Calculated properties

| Formula | System | Theory | Remark | H binding energy relative to interstitial H 4.9 Å into a-In2O3, positive if bound, E_F at the VBM of a-In2O3 [eV] | E_B, positive when bound, relative to interstitial H 4.9 Å deep in amorphous In2O3, E_F at the centre of the amorphous In2O3 gap [eV] |
|---|---|---|---|---|---|
| iron substituting for indium together with added hydrogen near the amorphous HfO2/amorphous In2O3 interface | a-In2O3 side of interface 1, d = 3.0 Å | r²SCAN | one site in one model; includes a wider rearrangement of the stack; not checked against measurements | -0.17 | -0.17 |